First-principles data

Within r2SCAN+U, rhombohedral Ga₃VO₆ (R3, rhombohedral) is found to have a highest magnetic moment on any atom of 1.53 μB, a magnetisation μ0M of 0.00 T and a magnetic energy difference ΔE = E_other − EFM (lowest-energy other order) of -3 meV per magnetic atom.